First-principles data

According to r2SCAN+rVV10, a polar o-phase (Pca21) Hf0.5Zr0.5O2 (011) film with 8 layers of metal ions and vacuum on both sides (polar axis c, Hf and Zr in alternate planes, bare) (remark: not checked against measurements; it may have no barrier to the lower form; only metastable) has a vacuum level step across the film (positive-polarization side minus negative-polarization side) of -1.74 eV.
According to LDA on r2SCAN+rVV10 geometries, free-standing wz-GaN(0001) (bulk space group P6_3mc, thickness of 6 cation layers) (2×2 cell, with 4 × (NH2⁻ added on the positive face and H⁺ added on the negative face) per 35 Å² cell) (remark: not checked against measurements; unsure, as the film's gap is nearly or fully closed in r2SCAN+rVV10; sensitive to the arrangement of H) has a vacuum level step across the film (positive-polarization side minus negative-polarization side) of 3.46 eV.